According to PBEsol, Si: silicon with 2 B and 1 N added, and 2 Si removed, in charge state −1, structure dc3f91 has an energy relative to the starting structure of 0.05 eV.